formula, symmetry, system, theory, remark, result
LaNiSiN, P4/nmm, "neutral Si-on-Ni antisite, 32-atom cell", DFT (r2SCAN), -, density of states N(E) averaged over approximately EF ± 0.4 eV 0.344 states/eV per atom
Cu2MgRh, "P4/mmm, No. 123", -, DFT (r2SCAN), -, density of states N(E) averaged over approximately EF ± 0.4 eV 0.499 states/eV per atom
ordered AgSn1.5Ge0.5Te3, "P-1, No. 2", "neutral O in an interstitial position (O_i), supercell of 36 atoms", vdW-DF-cx, -, density of states N(E) averaged over approximately EF ± 0.4 eV 0.352 states/eV per atom
B2 CoAl, Pm-3m, "Cd substituting for Co, 1 in 16", TM, -, density of states N(E) averaged over approximately EF ± 0.4 eV 0.430 states/eV per atom; spin polarization ratio near the Fermi energy 36.10 %; total spin moment per cell 3.89 μB; maximum spin magnetic moment on a single atom 0.381 μB
RuSc6Se2, "P-62m, No. 189", -, DFT (PBEsol), -, density of states N(E) averaged over approximately EF ± 0.4 eV 0.967 states/eV per atom
Cu3Pt, "Pm-3m, No. 221", "Hf substituting for Cu (Hf_Cu), 1/24 substitution", hybrid DFT (HSE06), -, density of states N(E) averaged over approximately EF ± 0.4 eV 0.199 states/eV per atom
BiIn4Te3, "I4/mmm, No. 139", "neutral antisite Te on the Bi sublattice (Te_Bi), supercell of 32 atoms", DFT (r2SCAN), -, density of states N(E) averaged over approximately EF ± 0.4 eV 0.368 states/eV per atom
Sr2YAg2, P4/mbm, "Au substituting for Ag, 1 in 12", DFT (r2SCAN), -, density of states N(E) averaged over approximately EF ± 0.4 eV 0.828 states/eV per atom
NiRu5, "R32, No. 155", "Cu substituting for Ni (Cu_Ni), 1/4 substitution", DFT (r2SCAN), -, density of states N(E) averaged over approximately EF ± 0.4 eV 0.944 states/eV per atom
SSbTi2, "R3m, No. 160", "neutral vacancy on the Sb sublattice (V_Sb), supercell of 52 atoms", hybrid DFT (HSE06), -, density of states N(E) averaged over approximately EF ± 0.4 eV 0.497 states/eV per atom
Al3Ca4Si, "Pmm2, No. 25", "Zn substituting for Si (Zn_Si), 1/4 substitution", hybrid DFT (HSE06), -, density of states N(E) averaged over approximately EF ± 0.4 eV 0.424 states/eV per atom
Sc4GaN3, P63/mmc, "W substituting for Sc (3-fold site), 12.5% W", HISS+SOC, -, density of states N(E) averaged over approximately EF ± 0.4 eV 0.226 states/eV per atom
MgMoPt6, P4/mmm, "neutral Mo-on-Pt antisite (next to 4 Mg and 8 Pt), 32-atom cell", HSE12s, -, density of states N(E) averaged over approximately EF ± 0.4 eV 0.541 states/eV per atom
NbS3TeW, "Pm, No. 6", "neutral antisite Te on the W sublattice (Te_W), supercell of 36 atoms", optB86b-vdW, -, density of states N(E) averaged over approximately EF ± 0.4 eV 0.442 states/eV per atom
NbSi4C5, P3m1, "neutral Si vacancy (site 4 of 4), 70-atom cell", DFT (r2SCAN), -, density of states N(E) averaged over approximately EF ± 0.4 eV 0.280 states/eV per atom
Ag2InMg2, "P4/mbm, No. 127", "Ga substituting for In (Ga_In), 1/6 substitution", r²SCAN+D3(BJ)-ATM, doubtful, density of states N(E) averaged over approximately EF ± 0.4 eV 0.249 states/eV per atom